Computed values

Task: estimate the r²SCAN+rVV10 with HSE06 band edges result for a LaYO₃ (100) (Pnma)/Pb₂ZrTiO₆ (100) (I4mm) [perovskite (110)] junction.
Answer: conduction offset (film less substrate) 2.43 eV

Q: What does r²SCAN give for the Mössbauer hyperfine parameters of 197Au in AgAuCuPd [P4mm]?
A: The quadrupole splitting (Au) is 0.36 mm/s, the field gradient Vzz (Au) is 3.44 ×10²¹ V/m² and the field gradient's asymmetry (Au) is 0.00.

Q: What does GW (G₀W₀@r²SCAN) give for CuIn5Se4S4 [P-42m]?
A: The computed least direct gap is 1.29 eV, the computed band gap with spin-orbit coupling is 1.28 eV and the computed least direct gap with spin-orbit coupling is 1.28 eV.
In the lab, CuIn5Se4S4 (phase not stated) shows a band gap of 1.3 eV (film, spray-pyrolysed).

Q: What does r²SCAN + SOC give for Cr₃Ir₂Rh₃ [Immm]?
A: The orbital moments (spins along c, Ir) is 0.107 μB and the orbital moments (spins along a, Ir) is 0.100 μB.

Q: What does r²SCAN give for the Mössbauer hyperfine parameters of 197Au in AuLaNi [P2₁/c]?
A: The quadrupole splitting (Au) is 2.60 mm/s, the field gradient Vzz (Au) is 23.7 ×10²¹ V/m² and the field gradient's asymmetry (Au) is 0.44.

Task: estimate the r²SCAN shifted to the HSE06 gap result for Na4Sn4(C2O4)3F6 [P-1].
Answer: onset of direct absorption at 10 per μm 4.83 eV

Task: estimate the r²SCAN+rVV10 with HSE06 band edges result for a ZnAs (010) (Pbca)/SrN₂O₆ (110) (Pa3̄) junction.
Answer: valence offset (film less substrate) 4.79 eV and conduction offset (film less substrate) -0.08 eV

Q: What does r²SCAN+rVV10 with HSE06 band edges give for SnS on BiITe (remark: this method failed a lab check: barrier for holes)?
A: The hole barrier from the lower sheet into the upper is -0.588 eV.